{"formula": "cubic CeB6", "sg": "Pm-3m", "xc": "HSE", "formation energy per atom [eV per atom]": -0.59, "observed": "formation enthalpy = -351.46 kJ/mol (298 K)"}